Simulation summary

Formula, Space group, Case, Functional, Remark, Result, experiment
IrNi7Ge2Si6, No. 6, -, MACE-MPA-0 (machine-learned potential), -, Hill shear modulus 69.83 GPa; Young's modulus E in the Hill approximation 182.7 GPa, -
Cd2Zn3Se2Te3, Cm, -, SevenNet-l3i5 (machine-learned potential), -, Hill shear modulus 16.76 GPa; Young's modulus E in the Hill approximation 44.62 GPa; Poisson's ratio from the Hill-averaged bulk and shear moduli 0.331; aggregate compressional wave velocity VP 3.507 km s⁻¹; aggregate shear-wave velocity VS 1.762 km s⁻¹; Debye temperature (elastic) 190.2 K, -
Ti3VO8, C2/m, -, MACE-MPA-0 (machine-learned potential), -, Hill shear modulus 96.69 GPa; Young's modulus E in the Hill approximation 249.4 GPa; Poisson's ratio from the Hill-averaged bulk and shear moduli 0.290; aggregate compressional wave velocity VP 8.828 km s⁻¹; aggregate shear-wave velocity VS 4.802 km s⁻¹; Debye temperature (elastic) 725.0 K, -
antiperovskite Rb3AuO, Pm-3m, -, SevenNet-0 (machine-learned potential), -, Hill shear modulus 10.22 GPa; Young's modulus E in the Hill approximation 26.14 GPa; second-order elastic constant C11 34.75 GPa; second-order elastic constant C12 12.17 GPa; second-order elastic constant C44 9.56 GPa; Poisson's ratio from the Hill-averaged bulk and shear moduli 0.279, -
ZrSSe, P-3m1, -, GFN1-xTB (tight binding), doubtful: it relaxed to a cell whose proportions differ from the given one's by over 8%, Hill shear modulus 16.56 GPa; Young's modulus E in the Hill approximation 43.95 GPa; second-order elastic constant C11 92.43 GPa; second-order elastic constant C12 27.57 GPa; second-order elastic constant C13 24.08 GPa, -
ZnO, Fm-3m, on the lattice of NiO, optB88-vdW, -, Hill shear modulus 94.85 GPa; Young's modulus E in the Hill approximation 256.3 GPa; second-order elastic constant C11 440.4 GPa; second-order elastic constant C12 210.8 GPa; second-order elastic constant C44 83.47 GPa, "unstrained ZnO (P63mc): Young's modulus 123.6 GPa (single crystal, 298 K); unstrained ZnO (wurtzite, P63mc): shear modulus 45.55 GPa (single crystal, 293 K, Hill average from single-crystal constants, ultrasonic pulse)"
ordered W0.5Mo0.5VO5, No. 81, -, PET-OMat-S+D3(BJ) (machine-learned potential), -, Hill shear modulus 33.94 GPa; Young's modulus E in the Hill approximation 67.35 GPa; second-order elastic constant C11 105.8 GPa; second-order elastic constant C12 -28.95 GPa; second-order elastic constant C13 5.55 GPa; second-order elastic constant C33 34.26 GPa, -
cubic HgF2, -, -, PET-OMAD-S (machine-learned potential), -, Hill shear modulus 6.97 GPa; Young's modulus E in the Hill approximation 20.46 GPa; second-order elastic constant C11 143.8 GPa; second-order elastic constant C12 85.24 GPa; second-order elastic constant C44 1.00 GPa; Poisson's ratio from the Hill-averaged bulk and shear moduli 0.468, -
Cd3Hg3Se2Te4, No. 156, -, Stillinger-Weber (force field), -, Hill shear modulus 19.22 GPa; Young's modulus E in the Hill approximation 50.58 GPa; second-order elastic constant C11 73.50 GPa; second-order elastic constant C12 32.62 GPa; second-order elastic constant C13 30.62 GPa; second-order elastic constant C33 77.32 GPa, -
Ga2AlPAs2, C2, -, GFN1-xTB (tight binding), -, Hill shear modulus 32.01 GPa; Young's modulus E in the Hill approximation 81.72 GPa, -
ordered MoS1.5Se0.25Te0.25, No. 6, -, PET-MAD-S 1.6+D3(BJ) (machine-learned potential), -, Hill shear modulus 37.58 GPa; Young's modulus E in the Hill approximation 91.50 GPa; Poisson's ratio from the Hill-averaged bulk and shear moduli 0.217, -
zinc-blende AlP, -, -, GFN1-xTB (tight binding), -, Hill shear modulus 37.81 GPa; Young's modulus E in the Hill approximation 95.89 GPa; second-order elastic constant C11 102.2 GPa; second-order elastic constant C12 52.24 GPa; second-order elastic constant C44 49.95 GPa; Poisson's ratio from the Hill-averaged bulk and shear moduli 0.268, -
GeSi11, No. 5, -, PET-OMAD-S (machine-learned potential), -, Hill shear modulus 49.90 GPa; Young's modulus E in the Hill approximation 125.4 GPa; Poisson's ratio from the Hill-averaged bulk and shear moduli 0.257; empirically predicted hardness HV 7.534 GPa; aggregate compressional wave velocity VP 7.644 km s⁻¹; aggregate shear-wave velocity VS 4.372 km s⁻¹, -
ordered Cd0.5Zn0.5Se, No. 122, -, MACE-MPA-0 (machine-learned potential), -, Hill shear modulus 18.06 GPa; Young's modulus E in the Hill approximation 48.02 GPa; second-order elastic constant C11 61.89 GPa; second-order elastic constant C12 40.88 GPa; second-order elastic constant C13 40.05 GPa; second-order elastic constant C33 57.65 GPa, -
FeCoPtNi5, No. 123, -, EAM (force field), -, Hill shear modulus 67.24 GPa; Young's modulus E in the Hill approximation 179.7 GPa; second-order elastic constant C11 237.6 GPa; second-order elastic constant C12 156.5 GPa; second-order elastic constant C13 162.6 GPa; second-order elastic constant C33 207.7 GPa, -
zinc-blende TiC, F-43m, -, DFT (LDA), -, Hill shear modulus 31.02 GPa; Young's modulus E in the Hill approximation 88.05 GPa; second-order elastic constant C11 198.9 GPa; second-order elastic constant C12 172.7 GPa; second-order elastic constant C44 54.62 GPa, "TiC (Fm-3m): Young's modulus 462 GPa (298 K); TiC (face centered cubic, Fm-3m): shear modulus 186 GPa"
MgIn2S2Se2, No. 5, -, PET-OMat-S (machine-learned potential), -, Hill shear modulus 14.03 GPa; Young's modulus E in the Hill approximation 35.73 GPa, -
CaSnO2, No. 99, -, DFT (PBEsol), -, Hill shear modulus 11.83 GPa; Young's modulus E in the Hill approximation 31.77 GPa; second-order elastic constant C11 75.90 GPa; second-order elastic constant C12 73.50 GPa; second-order elastic constant C13 18.76 GPa, -
PtMoS4, No. 74, -, PET-MAD-S 1.6 (machine-learned potential), -, Hill shear modulus 26.42 GPa; Young's modulus E in the Hill approximation 68.52 GPa; Poisson's ratio from the Hill-averaged bulk and shear moduli 0.297; aggregate compressional wave velocity VP 3.923 km s⁻¹; aggregate shear-wave velocity VS 2.109 km s⁻¹; Debye temperature (elastic) 260.3 K, -
vacancy-ordered double perovskite K2HfCl6, -, -, PET-OMat-S+D3(BJ) (machine-learned potential), -, Hill shear modulus 7.61 GPa; Young's modulus E in the Hill approximation 19.67 GPa; second-order elastic constant C11 22.76 GPa; second-order elastic constant C12 12.27 GPa; second-order elastic constant C44 9.77 GPa; Poisson's ratio from the Hill-averaged bulk and shear moduli 0.292, -
ordered ZnSe0.25S0.75, No. 215, -, PET-OMat-S (machine-learned potential), -, Hill shear modulus 32.40 GPa; Young's modulus E in the Hill approximation 83.46 GPa; second-order elastic constant C11 92.57 GPa; second-order elastic constant C12 52.14 GPa; second-order elastic constant C44 44.45 GPa; Poisson's ratio from the Hill-averaged bulk and shear moduli 0.288, -
GeSi3C3Sn, No. 156, -, PET-OMat-S (machine-learned potential), -, Hill shear modulus 79.41 GPa; Young's modulus E in the Hill approximation 198.0 GPa; second-order elastic constant C11 220.0 GPa; second-order elastic constant C12 69.61 GPa; second-order elastic constant C13 76.50 GPa; second-order elastic constant C33 299.1 GPa, -
B1 VC, -, -, GFN1-xTB (tight binding), -, Hill shear modulus 115.4 GPa; Young's modulus E in the Hill approximation 293.6 GPa; second-order elastic constant C11 410.5 GPa; second-order elastic constant C12 116.6 GPa; second-order elastic constant C44 98.13 GPa; Poisson's ratio from the Hill-averaged bulk and shear moduli 0.272, "shear modulus 157 GPa (298 K), Young's modulus 422 GPa, Poisson's ratio 0.22 (298 K)"
PbBi2S2Te2, No. 166, -, rVV10, -, Hill shear modulus 21.04 GPa; Young's modulus E in the Hill approximation 53.20 GPa; second-order elastic constant C11 78.66 GPa; second-order elastic constant C12 22.76 GPa; second-order elastic constant C13 25.22 GPa, -